Computed values

When WBiO4 in P21/c, #14 is calculated with r²SCAN+U, the largest atomic moment is 0.38 μB, the magnetisation is 0.14 T and the lead of parallel spins over the best other order is 1 meV per magnetic atom.
We ran r²SCAN+rVV10 on Si2Se3 in P63/mmc, #194 and found that its volume is 20.8 Å³ per atom.
When Rh6MgCu7O14 in R-3, #148 is calculated with r2SCAN meta-GGA, the shear modulus is 46 GPa and the Young's modulus is 126 GPa.
We ran r²SCAN+rVV10 on TiPtYTe5 in Pmmn, #59 and found that its magnetic moment is 0.00 μB per atom.
We ran r2SCAN meta-GGA on the CuRhTa(001) surface in Pnma, #62 and found that its work function is 4.69 eV.
We ran r2SCAN meta-GGA on HfCa4As4 in P-3, #147 and found that its volume is 27.5 Å³ per atom.
We ran r2SCAN meta-GGA on InMg3N3 in P63/mmc, #194 and found that its formation energy is -0.60 eV per atom.
When Y2Ba2S5 in P21/m, #11 is calculated with r2SCAN meta-GGA, the formation energy is -2.42 eV per atom.